r2SCAN predicts that La₂Rh₄Sb₃Ti [P4̄m2] has a dNN(Rh–Sb) of 2.60 Å, a dNN(Ti–Rh) of 2.60 Å and a dNN(La–Sb) of 3.36 Å.

r2SCAN predicts that Ni₆Si₂Tm₃ [Im3̄m] has a dNN(Ni–Si) of 2.37 Å and a dNN(Tm–Ni) of 2.76 Å.

r2SCAN+rVV10 predicts that C21H15FO2S [P21] has a dNN(C–H) of 1.08 Å, a dNN(C–F) of 1.35 Å, a minimum C–C interatomic distance of 1.37 Å, a dNN(C–O) of 1.37 Å and a dNN(O–S) of 1.50 Å.

r2SCAN gives Au₄Ba₇Pd [Cm] a dNN(Ba–Pd) of 3.17 Å and a dNN(Ba–Au) of 3.25 Å.

r2SCAN gives FeRh₅Sc₂ [Pbam] a dNN(Fe–Rh) of 2.54 Å and a dNN(Sc–Rh) of 2.69 Å.

r2SCAN gives Au₆Pd₂V [C2/m] a dNN(V–Au) of 2.79 Å, a dNN(Pd–Au) of 2.80 Å and a minimum Au–Au interatomic distance of 2.84 Å.

r2SCAN predicts that HfPTi [Pnma] has a dNN(Ti–P) of 2.50 Å and a dNN(Hf–P) of 2.68 Å.

r2SCAN predicts that Al₃Pt₄SnY₂ [P4̄m2] has a dNN(Pt–Al) of 2.41 Å, a dNN(Pt–Sn) of 2.64 Å and a dNN(Y–Pt) of 3.17 Å.

r2SCAN predicts that Al₄Pt₃RhY₂ [P4̄m2] has a dNN(Pt–Al) of 2.44 Å, a dNN(Rh–Al) of 2.46 Å and a dNN(Y–Pt) of 3.20 Å.

r2SCAN gives Al₂Pt₂Sr₃ [Pbcm] a dNN(Pt–Al) of 2.57 Å, a dNN(Sr–Pt) of 3.10 Å and a dNN(Sr–Al) of 3.12 Å.

r2SCAN gives CuIrSnZr [F4̄3m] a dNN(Ir–Sn) of 2.80 Å, a dNN(Zr–Cu) of 2.80 Å and a dNN(Zr–Ir) of 2.80 Å.

r2SCAN gives Ag₅Sr₆Zn [Cmmm] a dNN(Sr–Ag) of 3.35 Å and a dNN(Sr–Zn) of 3.36 Å.